{"formula": "Si3CN4", "sg": "Pm", "xc": "AFQMC", "E_coh per atom [eV atom⁻¹]": 5.602}